Computed values

Within r²SCAN ΔSCF on r²SCAN+rVV10 geometries, a C atom (bonded to 3 H and Si; one of 3 alike) of intact adsorbed SiMe3(OH) on a-HfO$_{2}$ (6.7 OH/nm²) (coverage 0.84 per nm²) (remark: not checked against measurements; one small patch, and a learned potential made the glass) is found to have a core-level C 1s binding-energy shift (relative to C bonded to 3 H and Si in gaseous SiMe3(OH)) of -1.03 eV, an initial-state part of the C 1s shift (relative to C bonded to 3 H and Si in gaseous SiMe3(OH)) of 0.26 eV and a final-state (screening) part of the C 1s shift (relative to C bonded to 3 H and Si in gaseous SiMe3(OH)) of -1.29 eV.